Calculated properties

We ran HSE06+D3(BJ) on CH4As2Te [#14] and found that its calculated bandgap energy is 1.87 eV.

We ran WC on BiTeS [#12] and found that its calculated bandgap energy is 0.00 eV.